Simulation summary

When the reaction HCOOH* → HCOO* + H* on Rh(111) precovered with 2.5 Me-amd per nm² (1.57 nm² cell, Me-amd: N,N'-dimethylacetamidinate) is calculated with RPBE//rev-vdW-DF2 (remark: not checked against measurements), the reaction energy for separately adsorbed reactants and products is -0.05 eV.